Formula & Space group & experiment & Functional & Formation energy [eV per atom] \\
\hline
MgNiO$_4$Sn & Imma, no. 74 & - & r2SCAN+U & -2.1 \\
AsBCa$_3$O$_3$ & P6$_3$/mmc, no. 194 & - & r²SCAN & -2.6 \\
O$_4$SrTb$_2$ & Pnma, no. 62 & - & r²SCAN & -3.6 \\
Br$_3$Fe & R$\bar{3}$, no. 148 & formation enthalpy = -62.8 kcal/mol & r2SCAN+U+rVV10 & -0.7 \\
Cu6TaNbS8 & P-4m2 & - & r²SCAN & -0.7 \\
O$_6$ThTi$_2$ & C2/c, no. 15 & O6ThTi2 (brannerite, C2/m): formation enthalpy = -3095 kJ/mol (drop solution calorimetry) & r²SCAN & -3.6 \\
NTaTi & P3m1, no. 156 & - & r²SCAN & -1.3 \\
Li$_4$O$_4$Pb & Cmcm, no. 63 & - & r²SCAN & -1.7 \\
MnRb$_2$S$_2$ & Ibam, no. 72 & - & r2SCAN+rVV10 & -1.3 \\
Dy$_2$O$_3$ & Ia$\bar{3}$, no. 206 & formation enthalpy = -1863.6 kJ/mol, or -3.863 eV/atom & r²SCAN & -3.9 \\
Ag2HgGeTe2S2 & C2 & - & r2SCAN+rVV10 & -0.2 \\
CaCu6O8 & Fm-3m & - & r²SCAN & -1.0 \\
CuO$_{12}$Sr$_4$W$_2$Zn & P4/m, no. 83 & - & r²SCAN & -2.6 \\
F$_6$PdRh & R$\bar{3}$, no. 148 & - & r²SCAN & -1.6 \\
MgPSSe$_2$ & C2/m, no. 12 & - & r2SCAN+rVV10 & -0.8 \\
BaCaMgP2 & Cmc21 & - & r2SCAN+rVV10 & -1.3 \\